Within r2SCAN+rVV10, trigonal hafnium zirconium titanium telluride HfZrTiTe6 in P3m1 is found to have a volume of 30 Å³/atom.